Computed values

formula & symmetry & case & method & result \\
\hline
LaVP$_{2}$ & Pcca, no. 54 & - & r2SCAN+rVV10 & largest site-resolved magnetic moment 1.09 Bohr magnetons; magnetization 0.05 T; Fermi-level spin polarization magnitude 0.00 % \\
HfTi$_{2}$C$_{3}$ & Immm, no. 71 & (103) surface & r²SCAN & surface energy γ 1.77 J/m2 \\
Al2Mo4O9 & P-3c1 & - & r2SCAN+U & shear modulus G 98 GPa; Young's modulus (Y) 255 GPa \\
CaTh$_{2}$Sc & P2$_{1}$/m, no. 11 & - & r²SCAN & net magnetic moment μ 0.06 μ_B/atom \\
Ni$_{4}$Pd & R$\bar{3}$m, no. 166 & (01$\bar{1}$5) surface & r2SCAN+rVV10 & work function Φ 4.94 eV \\
InBi & P4$_{2}$/mnm, no. 136 & - & r²SCAN & ρ$_{calc}$ 6.59 g/cm³; formation energy with respect to competing phases 65 meV/atom; electronic density of states at the Fermi level N(E$_{F}$) 0.01 per eV per atom \\
TiMo4Mn3 & R-3m & - & r²SCAN & incompressibility 150 GPa \\
RhVS$_{4}$ & P4$_{1}$22, no. 91 & - & r2SCAN+rVV10 & ρ$_{calc}$ 4.34 g/cm³; E$_{coh}$ per atom 4.55 eV/atom; electronic density of states at the Fermi level N(E$_{F}$) 0.147 per eV per atom \\